Simulation summary

Formula  Symmetry  Functional  Main component V_zz of the EFG tensor at Cu [×10²¹ V/m²]  η_Q(Cu)  Modulus of the copper nuclear quadrupole coupling e²Qq/h [MHz]  Highest ν_NQR(Cu) [MHz]  Main component V_zz of the EFG tensor at Nb [×10²¹ V/m²]  η_Q(Nb)
Ba3CuNb2O9  C2/m  r2SCAN+U  -20.6  0.00  110  54.8  0.99  0.84